Mn2Ti3GaS8 (space group R-3m, #166) by PBEsol (remark: not the ground state) → E_f -1.05 eV per atom
Hf2VSe4Te2 (space group C2/m, #12) by r²SCAN+D3(BJ) → E_f -1.05 eV per atom